When the reaction Pt(MeCp)(CH3)3(g) + SiH3CH3(g) → PtSi(s) + cyclo[C(CH2)CHCHCHCH](g) + 2 C2H4(g) + 4 H2(g) is calculated with ωB97M(2) with measured sublimation enthalpies and rev-vdW-DF2's formation energy of the solid (remark: the same calculation in ωB97M-V missed its lab check), the ΔH_298K for the reaction is 0.84 eV. We ran CCSD(T) with measured sublimation enthalpies on the reaction Rh(CH2CHCHCH2)Cp(g) + 1/2 CH3OH(g) → Rh(s) + CH2CHCHCH2(g) + 1/2 HCHO(g) + 5/2 C2H2(g) + 1/2 H2(g) and found that its ΔH_298K for the reaction is 5.01 eV. When the reaction Ru(C2H5)Cp(CO)2(g) + 16 O3(g) → Ru(s) + 9 CO2(g) + 5 H2(g) + 16 O2(g) is calculated with CCSD(T) with measured sublimation enthalpies, the ΔH_298K for the reaction is -58.20 eV. When MoO2F2 + 3/2 HCHO → Mo + 3/2 CO2 + 1/2 H2O + 2 HF (Mo solid, all other species in the gas phase) is calculated with ωB97M(2) with measured sublimation enthalpies (remark: the same calculation in ωB97M-V missed its lab check), the ΔH_298K for the reaction is -0.99 eV. When the reaction TaCl5(g) + 9/2 SiH3N(CH3)2(g) → TaSi2(s) + 9/2 CH3NCH2(g) + 5/2 SiCl2(g) + 9 H2(g) is calculated with ωB97M-V with measured sublimation enthalpies and rev-vdW-DF2's formation energy of the solid (remark: this method missed its lab check), the ΔH_298K for the reaction is 7.55 eV. When the reaction Ir(Me-amd)(CO)2(g) + SiH3CH3(g) → IrSi(s) + 3/2 CH3CHNCH3(g) + 1/2 CH2NH(g) + 2 CO(g) + 3/2 H2(g) (Me-amd: N,N'-dimethylacetamidinate) is calculated with ωB97M-V with measured sublimation enthalpies and rev-vdW-DF2's formation energy of the solid (remark: this method missed its lab check), the ΔH_298K for the reaction is 0.27 eV. When the reaction WOF4(g) + 5 SiH2Cl2(g) → WSi2(s) + 2 SiF2(g) + SiO(g) + 10 HCl(g) is calculated with ωB97M(2) with measured sublimation enthalpies and rev-vdW-DF2's formation energy of the solid (remark: the same calculation in ωB97M-V missed its lab check), the ΔH_298K for the reaction is 7.37 eV. When the reaction Co(acac)2(g) + 2 Al(CH3)2Cl(g) → CoAl(s) + 1/2 AlCl3(g) + 1/2 AlCl(g) + 7/2 C2H4(g) + 4 CO(g) + 3 CH4(g) (acac: acetylacetonate) is calculated with ωB97M(2) with measured sublimation enthalpies and rev-vdW-DF2's formation energy of the solid (remark: the same calculation in ωB97M-V missed its lab check), the ΔH_298K for the reaction is 3.77 eV. When the reaction of gaseous Ni(CO)4 with 2 SiH3N(CH3)2(g) to give solid NiSi2, 2 HN(CH3)2(g), 4 CO(g) and 2 H2(g) is calculated with CCSD(T) with measured sublimation enthalpies and rev-vdW-DF2's formation energy of the solid, the ΔH_298K for the reaction is 0.94 eV. We ran ωB97M-V with measured sublimation enthalpies and rev-vdW-DF2's formation energy of the solid on the reaction 1/2 [Cu(iPr-amd)]2(g) + 25/6 [AlH(CH3)2]2(g) → CuAl2(s) + 1/3 Al(iPr-amd)(CH3)2(g) + 2/3 AlH2(iPr-amd)(g) + 16/3 Al(CH3)3(g) + 7/2 H2(g) (iPr-amd: N,N'-diisopropylacetamidinate) (remark: this method missed its lab check) and found that its ΔH_298K for the reaction is 0.60 eV. When the reaction Ni(PF3)4(g) + Al(CH3)3(g) → NiAl(s) + 4 PF3(g) + 3/2 C2H6(g) is calculated with CCSD(T) with measured sublimation enthalpies and rev-vdW-DF2's formation energy of the solid, the ΔH_298K for the reaction is -0.19 eV. When the reaction Ti(C6H6)2(g) + 2 Al(CH3)2Cl(g) + 39/2 H2(g) → TiAl(s) + Al(CH3)Cl2(g) + 15 CH4(g) is calculated with ωB97M(2) with measured sublimation enthalpies and rev-vdW-DF2's formation energy of the solid (remark: the same calculation in ωB97M-V missed its lab check), the ΔH_298K for the reaction is -13.97 eV.